Calculated properties

Q: What does HSE give for a (110) film of Ba2Zn (about 12 Å thick)?
A: The WF is 2.5 eV.

Q: What does optB88-vdW give for the (001) face of Al6Rh5Ru (space group Immm) (18.9 Å thick film)?
A: The WF is 4.7 eV.

Q: What does r²SCAN give for a (10-10) film of Mg2Ir3Sb (about 8 Å thick (on the ordered crystal's own axes), with Zn for the outermost Mg)?
A: The WF is 4.9 eV.

Q: What does r²SCAN give for the (10-10) face of Cu2RhMg3 (space group P-3m1) (15.2 Å thick film)?
A: The WF is 3.8 eV.

Task: estimate the BEEF-vdW result for the (110) face of AlCo2Si (space group Fm-3m) (7.9 Å thick film).
Answer: WF 5.0 eV

Task: estimate the HISS result for the (001) face of MoUC2 (space group Pnma) (16.5 Å thick film).
Answer: WF 5.2 eV

Q: What does r2SCAN+SOC give for the (101) surface of Ta4W5 (space group I4/mmm) (12.1 Å film)?
A: The WF is 4.0 eV.

Q: What does v2-sregTM give for the (110) face of Cr3CN (space group Cmcm) (5.3 Å thick film)?
A: The WF is 4.3 eV.

Task: estimate the LDA+SOC result for the (001) face of CuPt2 (space group I4/mmm) (11.2 Å thick film).
Answer: WF 6.0 eV

Task: estimate the HSE result for a (100) surface slab of Sn2Al2Ba3 (with a thickness of about 11 Å).
Answer: WF 3.3 eV

Task: estimate the DFT-LDA result for the (101) face of Bi2NiZr4 (space group I4/mcm) (11.5 Å thick film).
Answer: WF 3.8 eV

Q: What does HSE give for the (0001) surface of Ta3Mo4 (space group R-3m) (13.0 Å film)?
A: The WF is 3.9 eV.